Ag2CPb2Te (P-6m2, No. 187); GGA-PBEsol; heat of formation 0.78 eV/atom
hexagonal Laves phase Fe2Ti, [0001] axis strained uniaxially by +3.6%; SevenNet-l3i5 (machine-learned potential); E(ε) − E(0) 6.406 meV per atom; uniaxial stress (+ tensile, − compressive) 4.604 GPa